CuAgZn6 (P-6m2) by r2SCAN meta-GGA -> R at λ = 450 nm 70 %, R at λ = 550 nm 63 %, R at λ = 633 nm 52 %, R at λ = 650 nm 49 %